When anti-Ruddlesden-Popper Bi2Ba4O is calculated with HSE06, the magnetic moment per atom is 0.00 μB per atom.
We ran PBE on InHf3B (Pm-3m) and found that its heat of formation is -0.37 eV/atom.